DFT results

the reaction Cu(hfac)(cod)* → Cu(hfac)* + cod* on Al-terminated θ-CuAl2(001) precovered with 3.8 C2H5 per nm² (1.83 nm² cell, cod: 1,5-cyclooctadiene, hfac: hexafluoroacetylacetonate) was studied in optB88-vdW//rev-vdW-DF2 (remark: the same calculation in rev-vdW-DF2 missed its lab check on clean surfaces' barriers; the layer rearranges into a higher form than its reference, and a lower one may exist; an adsorbed state may be short-lived; it may split as it lands; the surface itself rearranges; further bonds break past the saddle), where its transition-state energy relative to the adsorbed reactant equals 0.38 eV.
Within optB88-vdW//rev-vdW-DF2, the reaction Ni(CH2CHCH2)(Cp)* → Ni(CH2CHCH)(Cp)* + H* on Al/Ni-terminated NiAl(110) precovered with 5.3 CH3 per nm² (lateral cell area: 0.94 nm²) (remark: the same calculation in rev-vdW-DF2 missed its lab check on clean surfaces' barriers) is found to have a transition-state energy relative to the adsorbed reactant of 1.24 eV, a transition-state energy relative to the gas-phase reactant of 0.39 eV and a coverage-induced shift of the transition-state energy from its clean-surface value, both relative to the gas phase of 0.02 eV.